Calculated properties

When a C atom (in a molecule with no bond to the surface; bonded to 3 C and Ru; one of 3 alike) of intact adsorbed (2,4-dimethylpentadienyl)(ethylcyclopentadienyl)ruthenium on SiO2 (amorphous, 4.1 surface OH per nm²) (0.69 nm⁻² coverage) is calculated with r²SCAN ΔSCF on r²SCAN+rVV10 geometries (remark: not checked against measurements; one small patch, and a learned potential made the glass; the surface is metastable, as it has a lower form), the core-level C 1s binding-energy shift (relative to C bonded to 3 C and Ru in gaseous Ru(EtCp)(dmpd), 1.43, 1.43, 1.50 and 2.15 Å from its heavy neighbours) is 0.19 eV, the initial-state part of the C 1s shift (relative to C bonded to 3 C and Ru in gaseous Ru(EtCp)(dmpd), 1.43, 1.43, 1.50 and 2.15 Å from its heavy neighbours) is 0.77 eV and the final-state (screening) part of the C 1s shift (relative to C bonded to 3 C and Ru in gaseous Ru(EtCp)(dmpd), 1.43, 1.43, 1.50 and 2.15 Å from its heavy neighbours) is -0.58 eV.